DFT results

(10$\bar{1}$4) NiCl$_{2}$, ligand transfer Cl* + Hdmae → dmae* + HCl (dmae = 2-dimethylaminoethoxide), which hands dmae to a top Ni atom (originally bonded to 5 Cl), 1.44 nm² surface cell; r2SCAN+rVV10 (remark: the product has a lower form); r(O–Ni) for the newly formed bond, product: 1.97 angstrom